DFT results

Formula & Symmetry & Case & Functional & Unrelaxed formation energy E$_{f}$ [eV] \\
\hline
In$_{2}$Te & Cmcm, orthorhombic & neutral indium monovacancy, site 4c at 0 0.34 0.25, In-rich & r²SCAN+rVV10 & 0.65 \\